DFT results

## Ta2OsIr2NiZn2 [C2]
GGA-PBEsol results
volume: 14.3 Å³/atom